compound	system	method	remark	result
the CsCl-type NiAl(110) / 6.9 Si atoms per nm² / CsCl-type NiAl(110) junction	listed from the bottom up, close-packed rows parallel	DFT-r2SCAN	an idealized interface; a lower structure may exist	areal Bader charge density of the Si -0.4 e/nm²
an O vacancy with added 2 F near the interface of amorphous SiO2 on amorphous InGaZnO4 (model 2)	2.3 Å into the amorphous InGaZnO4 from interface 1	DFT-HSE06	one site in one model; the defect moves or rebonds away from this site; an unsure charge correction; a lower structure may be missing; not checked against measurements	energy released on binding 2 free F atoms, for EF = E_VBM of amorphous InGaZnO4 3.02 eV; binding energy of 2 F relative to free atoms (positive = bound), with the Fermi level at midgap of amorphous InGaZnO4 5.65 eV; total energy gain from adding 2 free F atoms, with the Fermi level at the bottom of the conduction band of amorphous InGaZnO4 8.27 eV
single Mo adatom on the Ru_0.75Co_0.25 top layer of Ru(0001)	-	transition-state theory on RPBE with PBEsol's prefactor	not checked against measurements; the added element's arrangement is assumed	jump rate per path along the easiest diffusion direction at 25 °C 77 s⁻¹; jump rate per path along the easiest diffusion direction at 100 °C 10000 s⁻¹; jump rate per path along the easiest diffusion direction at 250 °C 2.7e+06 s⁻¹; jump rate per path along the easiest diffusion direction at 400 °C 6e+07 s⁻¹
(101)-oriented α-cristobalite SiO2 with a single-silanol surface concentration of 4.9 × 10¹⁴ cm⁻²	C atom (bonded to 3 H and C; one of 2 alike) of intact adsorbed AlMe2(OiPr), coverage 0.61 per nm²	r2SCAN ΔSCF on r2SCAN+rVV10 geometries	its lab check passed, but had no case like this	C 1s XPS peak position on a binding-energy scale zeroed at the adsorbate-free surface's vacuum level and calibrated with one measured line 290.04 eV
hydroxylated monoclinic HfO2(-111), with 2.3 terminal OH and 2.3 bridging OH per nm², after replacing 3.1 OH per nm² by F	1.31 nm² cell	r2SCAN+rVV10	-	initial mean Bader charge of surface Hf later bonded to 1 added F 2.72 e; mean Bader charge of surface Hf bonded to 1 added F, after modification 2.75 e; ⟨d(Hf–O)⟩ of the intact back bonds before modification for surface Hf bonded to 1 of the added F atoms 2.154 Å; dbb(Hf–O), mean over intact back bonds, after modification, surface Hf bonded to 1 added F 2.154 Å
second intermediate in the aqueous cleavage of the Si-N bond of Si(OH)3-NH2 (a cluster model of silicon nitride) by F⁻	3 further explicit waters, etchant at 1 mol/L, associative path; at this point: adduct	B3LYP-D4/C-PCM	-	interatomic distance r(Si-N) for the bond to the departing group 1.960 Å; Si–F distance to the incoming group 1.722 Å; ∠(new bond, bond to LG) 175 °
gaseous APTES⁺	doublet, cation of: (3-aminopropyl)triethoxysilane	ωB97X-D3(BJ)	-	zero-point vibrational energy (ZPVE) 8.940 eV
Ni(CO)2 adsorbed on Si-terminated NiSi2(111)	-	rev-vdW-DF2	-	nearest-neighbour Ni_ads–Si_surf distance 2.44 Å; shortest adsorbate-surface Ni-Ni bond length 2.44 Å; length of the Ni–C bond in the adsorbed state 1.78 Å; length of the C–O bond in the adsorbed state 1.15 Å
amorphous In-Ga-Zn oxide (In:Ga:Zn = 1:3:6)	Ga atom (with a share of the trapped electrons; neighbours O at 1.89, 1.92 and 1.97 Å; nearest metal Ga at 2.41 Å; 1.69 Å from the defect) at an O vacancy holding one H (charge -1; as H on metal; the missing O was bonded to 1 In, 2 Ga and 1 Zn; nearest metals Ga at 1.7 Å, Ga at 1.7 Å, Zn at 1.9 Å, In at 2.6 Å and Ga at 3.2 Å)	HSE06 ΔSCF on r2SCAN geometries	not checked against measurements; a learned potential made the glass; metals trap two of the electrons, and in HSE06 such forms are almost never as stable as charge +1; without the cell's charged background, about 0.2 eV higher per unit of positive charge	Ga 2p core-level binding energy shift relative to the Ga average in the defect-free film -0.19 eV
gas-phase dissociative electron attachment e⁻ + BiMe → Bi⁻ + CH3	-	PBE0-D3(BJ)//ωB97X-D3(BJ)	not checked against measurements	thermodynamic threshold energy at 0 K 0.69 eV
an isolated pair of neutral Co and Hf atoms	lowest electronic state found, head-on collision, by centre-of-mass energy	scalar-relativistic PBE0	not checked against measurements	internuclear separation at closest approach for E = 300 eV 0.838 Å; internuclear separation at closest approach for E = 1000 eV 0.636 Å; internuclear separation at closest approach for E = 3000 eV 0.4626 Å
amorphous InGaZnO4 of low density (4.75 g/cm³)	O atom (bonded to 1 In, 1 Ga and 1 Zn at 1.81 to 2.05 Å), defect-free, quenched sample 1	LAK on r2SCAN geometries	such values missed their lab check; a learned potential made the glass; the sign means little, as η is near 1	nuclear quadrupole coupling constant C_Q of ¹⁷O -4.58 MHz